crystal; space group; case; theory; remark; energy per unit cross-sectional area to cleave into two relaxed surfaces [J/m^2]
Ru (ruthenium metal); P6_3/mmc; brittle cleavage along a (0001) sheet of V solutes occupying Ru lattice sites, vanadium sheet concentration 3.95/nm², equivalent to 1 in every 4 primitive planar cells, neutral supercell, split at an interlayer distance of 2.13 Å; RPBE on rescaled r²SCAN geometries; "not checked against measurements; may be of another magnetic state"; 4.92